Simulation summary

Cu3Ag in P4/nmm
functional: DFT-r2SCAN
D<sub>calc</sub>: 9.59 g/cc
energy above the convex hull of competing phases: 57 meV per atom
crystal binding energy relative to isolated atoms: 3.58 eV/atom
DOS(E<sub>F</sub>): 0.29 per eV per atom